First-principles data

Q: What does r2SCAN give for an O atom (bonded to 2 Ga and 1 Zn at 1.81 to 1.93 Å) in amorphous Ga-Zn oxide (Ga:Zn = 2:1) (defect-free, quenched sample 2) (remark: such values missed their lab check; a learned potential made the glass)?
A: The ¹⁷O quadrupolar coupling constant C_Q is 5.87 MHz and the η (EFG) is 0.30.

Task: estimate the LAK on r2SCAN geometries result for an O atom (bonded to 2 In and 2 Ga; 3.06 Å from the defect) at an O vacancy (charge 0; the missing O was bonded to 1 In, 1 Ga and 1 Zn; nearest metals In at 1.4 Å, Ga at 1.6 Å, Zn at 2.3 Å, Zn at 2.8 Å and Zn at 3.0 Å) in amorphous InGaZnO4 (remark: such values missed their lab check; a learned potential made the glass).
Answer: ¹⁷O quadrupolar coupling constant C_Q -1.88 MHz

Q: What does LAK on r2SCAN geometries give for an O atom (bonded to 1 Ga and 2 Zn; 3.20 Å from the defect) at interstitial H (charge -1; as H on metal; nearest metals Ga at 1.6 Å, Zn at 2.1 Å, In at 2.7 Å, Zn at 3.2 Å and Ga at 3.3 Å) in amorphous In-Ga-Zn oxide (In:Ga:Zn = 1:3:6) (remark: such values missed their lab check; a learned potential made the glass; usually not the lowest form at this charge; includes a lasting rearrangement of the glass)?
A: The ¹⁷O quadrupolar coupling constant C_Q is 4.31 MHz.

Q: What does r2SCAN give for an O atom (bonded to 4 In; 3.15 Å from the defect) at an O vacancy holding one H (charge +1; as H on metal; the missing O was bonded to 2 In, 1 Ga and 1 Zn; nearest metals In at 2.0 Å, In at 2.2 Å, Ga at 2.3 Å, Zn at 2.9 Å and Ga at 3.3 Å) in amorphous 3:1:2 indium-gallium-zinc oxide (remark: such values missed their lab check; a learned potential made the glass)?
A: The ¹⁷O quadrupolar coupling constant C_Q is 1.11 MHz and the η (EFG) is 0.67.

Task: estimate the LAK on r2SCAN geometries result for an O atom (bonded to 2 In, 1 Ga and 1 Zn; 3.19 Å from the defect) at an O vacancy (charge 0; the missing O was bonded to 2 In, 1 Ga and 1 Zn; nearest metals In at 1.7 Å, Zn at 1.9 Å, In at 2.5 Å, Ga at 2.6 Å and Zn at 3.5 Å) in amorphous In-Ga-Zn oxide (In:Ga:Zn = 4:2:3) (remark: such values missed their lab check; a learned potential made the glass; it may ionize in a larger cell; the sign means little, as η is near 1).
Answer: ¹⁷O quadrupolar coupling constant C_Q -1.81 MHz

Q: What does r2SCAN give for an O atom (bonded to 2 In, 1 Ga and 1 Zn; 3.61 Å from the defect) at interstitial H (charge -1; as a hydroxyl; nearest metals Ga at 2.4 Å, In at 2.5 Å, Ga at 2.8 Å, Ga at 2.9 Å and In at 3.0 Å) in amorphous 1:2:1 indium-gallium-zinc oxide (remark: such values missed their lab check; a learned potential made the glass; it may ionize in a larger cell; metals trap two of the electrons, and in HSE06 such forms are almost never as stable as charge +1; includes a lasting rearrangement of the glass)?
A: The ¹⁷O quadrupolar coupling constant C_Q is -3.25 MHz and the η (EFG) is 0.69.

Q: What does r2SCAN give for an O atom (bonded to 1 In and 3 Zn; 3.09 Å from the defect) at an O vacancy holding one H (charge -1; as H on metal; the missing O was bonded to 2 In and 2 Zn; nearest metals Zn at 1.9 Å, Zn at 2.0 Å, In at 2.2 Å, In at 2.4 Å and Zn at 3.3 Å) in non-crystalline In-Zn oxide of metal composition In:Zn = 1:2 (remark: such values missed their lab check; a learned potential made the glass; it may ionize in a larger cell; metals trap two of the electrons, and in HSE06 such forms are almost never as stable as charge +1)?
A: The ¹⁷O quadrupolar coupling constant C_Q is 1.71 MHz and the η (EFG) is 0.55.

Task: estimate the r2SCAN result for an O atom (bonded to 1 In and 2 Zn; 2.66 Å from the defect) at interstitial H (charge -1; as H on metal; nearest metals In at 1.8 Å, Zn at 1.8 Å, In at 3.0 Å, Zn at 3.1 Å and Zn at 3.2 Å) in amorphous 2:1:2 indium-gallium-zinc oxide (remark: such values missed their lab check; a learned potential made the glass; usually not the lowest form at this charge).
Answer: ¹⁷O quadrupolar coupling constant C_Q 5.08 MHz and η (EFG) 0.65

Q: What does r2SCAN give for an O atom (bonded to 2 In and 1 Zn; 2.99 Å from the defect) at interstitial H (charge -1; as H on metal; nearest metals In at 1.8 Å, In at 2.0 Å, In at 2.9 Å, Zn at 3.0 Å and Zn at 3.0 Å) in amorphous 1:1:2 indium-gallium-zinc oxide (remark: such values missed their lab check; a learned potential made the glass; usually not the lowest form at this charge; includes a lasting rearrangement of the glass)?
A: The ¹⁷O quadrupolar coupling constant C_Q is 5.55 MHz and the η (EFG) is 0.34.

Task: estimate the LAK on r2SCAN geometries result for an O atom (bonded to 4 In at 2.05 to 2.20 Å) in amorphous In2O3 (quenched sample no. 1, free of defects) (remark: such values missed their lab check; a learned potential made the glass).
Answer: ¹⁷O quadrupolar coupling constant C_Q 2.92 MHz

Task: estimate the HSE06 on r2SCAN geometries result for an O atom (bonded to 2 In, 1 Ga and 1 Zn; 3.04 Å from the defect) at interstitial H (charge -1; as a hydroxyl; nearest metals In at 2.7 Å, In at 2.8 Å, In at 2.9 Å, Ga at 2.9 Å and Ga at 2.9 Å) in amorphous 2:1:1 indium-gallium-zinc oxide (remark: such values missed their lab check; a learned potential made the glass; metals trap two of the electrons, and in HSE06 such forms are almost never as stable as charge +1; includes a lasting rearrangement of the glass).
Answer: ¹⁷O quadrupolar coupling constant C_Q -3.33 MHz

Task: estimate the LAK on r2SCAN geometries result for an O atom (bonded to 3 In and 1 Ga; 2.80 Å from the defect) at interstitial H (charge -1; as H on metal; nearest metals Ga at 1.5 Å, In at 2.3 Å, In at 2.5 Å, In at 3.3 Å and Ga at 3.4 Å) in non-crystalline In-Ga oxide of metal composition In:Ga = 3:1 (remark: such values missed their lab check; a learned potential made the glass; usually not the lowest form at this charge; includes a lasting rearrangement of the glass; the sign means little, as η is near 1).
Answer: ¹⁷O quadrupolar coupling constant C_Q 2.44 MHz

Task: estimate the LAK on r2SCAN geometries result for an O atom (bonded to 4 Zn; 3.18 Å from the defect) at an O vacancy holding one H (charge -1; as H on metal; the missing O was bonded to 1 In and 3 Zn; nearest metals Zn at 1.5 Å, Zn at 1.7 Å, Zn at 1.8 Å, Zn at 2.6 Å and Zn at 2.9 Å) in amorphous In-Zn oxide (In:Zn = 1:3) (remark: such values missed their lab check; a learned potential made the glass; metals trap two of the electrons, and in HSE06 such forms are almost never as stable as charge +1).
Answer: ¹⁷O quadrupolar coupling constant C_Q 2.09 MHz

Task: estimate the r2SCAN result for an O atom (bonded to 4 In; 2.64 Å from the defect) at interstitial H (charge -1; as a hydroxyl; nearest metals In at 2.4 Å, In at 2.5 Å, Ga at 2.8 Å, In at 2.9 Å and In at 3.0 Å) in amorphous In-Ga oxide (In:Ga = 1:1) (remark: such values missed their lab check; a learned potential made the glass; it may ionize in a larger cell; metals trap two of the electrons, and in HSE06 such forms are almost never as stable as charge +1; includes a lasting rearrangement of the glass).
Answer: ¹⁷O quadrupolar coupling constant C_Q 3.57 MHz and η (EFG) 0.34

Q: What does LAK on r2SCAN geometries give for an O atom (bonded to 3 In at 2.05 to 2.12 Å) in amorphous In-Ga oxide (In:Ga = 2:1) (defect-free, quenched sample 2) (remark: such values missed their lab check; a learned potential made the glass)?
A: The ¹⁷O quadrupolar coupling constant C_Q is 4.74 MHz.

Task: estimate the r2SCAN result for an O atom (bonded to 3 Ga; 3.79 Å from the defect) (the lower in coupling of 2 such) at interstitial H (charge -1; as H on metal; nearest metals Ga at 1.6 Å, Ga at 2.0 Å, Ga at 2.7 Å, Ga at 2.8 Å and Ga at 3.2 Å) in amorphous Ga2O3 (remark: such values missed their lab check; a learned potential made the glass; usually not the lowest form at this charge).
Answer: ¹⁷O quadrupolar coupling constant C_Q 5.27 MHz and η (EFG) 0.28

Q: What does HSE06 on r2SCAN geometries give for an O atom (bonded to 3 In; to 4 In without the defect; 2.49 Å from the defect) at interstitial H (charge -1; as a hydroxyl; nearest metals Zn at 2.4 Å, Zn at 2.6 Å, In at 2.7 Å, In at 2.7 Å and Zn at 2.8 Å) in amorphous 2:1:3 indium-gallium-zinc oxide (remark: such values missed their lab check; a learned potential made the glass; it may ionize in a larger cell; metals trap two of the electrons, and in HSE06 such forms are almost never as stable as charge +1; includes a lasting rearrangement of the glass)?
A: The ¹⁷O quadrupolar coupling constant C_Q is 4.83 MHz.

Q: What does HSE06 on r2SCAN geometries give for an O atom (bonded to 1 In, 2 Ga and 1 Zn; 3.49 Å from the defect) at interstitial H (charge -1; as a hydroxyl; nearest metals In at 2.5 Å, In at 2.7 Å, Ga at 2.8 Å, In at 2.8 Å and In at 2.9 Å) in amorphous In-Ga-Zn oxide (In:Ga:Zn = 2:2:1) (remark: such values missed their lab check; a learned potential made the glass; metals trap two of the electrons, and in HSE06 such forms are almost never as stable as charge +1)?
A: The ¹⁷O quadrupolar coupling constant C_Q is 2.22 MHz.

Q: What does HSE06 on r2SCAN geometries give for an O atom (bonded to 2 In and 1 Ga at 1.90 to 2.10 Å) in amorphous In-Ga-Zn oxide (In:Ga:Zn = 3:1:1) (defect-free, quenched sample 4) (remark: such values missed their lab check; a learned potential made the glass)?
A: The ¹⁷O quadrupolar coupling constant C_Q is 4.61 MHz.

Q: What does r2SCAN give for an O atom (bonded to 2 Ga and 2 Zn; 3.02 Å from the defect) at an O vacancy holding one H (charge +1; as H on metal; the missing O was bonded to 1 In, 1 Ga and 2 Zn; nearest metals Ga at 1.9 Å, Zn at 2.0 Å, In at 2.5 Å, Zn at 2.6 Å and Zn at 3.3 Å) in amorphous 1:1:4 indium-gallium-zinc oxide (remark: such values missed their lab check; a learned potential made the glass)?
A: The ¹⁷O quadrupolar coupling constant C_Q is -2.17 MHz and the η (EFG) is 0.67.

Task: estimate the LAK on r2SCAN geometries result for an O atom (bonded to 4 In at 2.15 to 2.35 Å) in amorphous 5:1:3 indium-gallium-zinc oxide (quenched sample no. 1, free of defects) (remark: such values missed their lab check; a learned potential made the glass).
Answer: ¹⁷O quadrupolar coupling constant C_Q 2.10 MHz

Task: estimate the HSE06 on r2SCAN geometries result for an O atom (neighbours Zn at 1.94 Å (which has 5 O), In at 2.04 Å (6 O), In at 2.05 Å (5 O); 3.16 Å from the defect) at an O vacancy (charge 0; the missing O was bonded to 3 In and 1 Zn; nearest metals In at 1.9 Å, In at 2.0 Å, In at 2.4 Å, Zn at 2.7 Å and Ga at 3.6 Å) in amorphous 4:1:1 indium-gallium-zinc oxide (remark: such values missed their lab check; a learned potential made the glass; it may ionize in a larger cell).
Answer: ¹⁷O quadrupolar coupling constant C_Q 4.99 MHz and η (EFG) 0.02

Q: What does LAK on r2SCAN geometries give for an O atom (bonded to 3 Ga; 3.69 Å from the defect) at interstitial H (charge -1; as a hydroxyl; nearest metals Ga at 2.6 Å, Ga at 2.6 Å, In at 2.8 Å, Ga at 3.1 Å and Ga at 3.1 Å) in non-crystalline In-Ga oxide of metal composition In:Ga = 1:5 (remark: such values missed their lab check; a learned potential made the glass; metals trap two of the electrons, and in HSE06 such forms are almost never as stable as charge +1)?
A: The ¹⁷O quadrupolar coupling constant C_Q is 3.11 MHz.

Q: What does r2SCAN give for an O atom (bonded to 4 Zn; 2.21 Å from the defect) at an O vacancy holding two H (charge +2; as one H on metal and a hydroxyl; the missing O was bonded to 1 In and 3 Zn; nearest metals Zn at 1.9 Å, Zn at 2.2 Å, In at 2.3 Å, Zn at 2.8 Å and Zn at 3.1 Å) in non-crystalline In-Zn oxide of metal composition In:Zn = 1:5 (remark: such values missed their lab check; a learned potential made the glass)?
A: The ¹⁷O quadrupolar coupling constant C_Q is 3.11 MHz and the η (EFG) is 0.75.

Task: estimate the r2SCAN result for an O atom (bonded to 3 In and 1 Zn; 3.12 Å from the defect) at an O vacancy (charge 0; the missing O was bonded to 3 In; nearest metals In at 1.9 Å, In at 2.5 Å, In at 2.5 Å, In at 3.1 Å and In at 3.3 Å) in amorphous In-Zn oxide (In:Zn = 5:1) (remark: such values missed their lab check; a learned potential made the glass; it may ionize in a larger cell).
Answer: ¹⁷O quadrupolar coupling constant C_Q 1.17 MHz and η (EFG) 0.86

Q: What does r2SCAN give for an O atom (bonded to 2 In and 2 Zn; 3.31 Å from the defect) at an O vacancy (charge +2; the missing O was bonded to 1 In and 3 Zn; nearest metals Zn at 1.9 Å, In at 2.1 Å, Zn at 2.2 Å, Zn at 3.1 Å and Zn at 3.2 Å) in non-crystalline In-Zn oxide of metal composition In:Zn = 1:1 (remark: such values missed their lab check; a learned potential made the glass)?
A: The ¹⁷O quadrupolar coupling constant C_Q is 3.50 MHz and the η (EFG) is 0.23.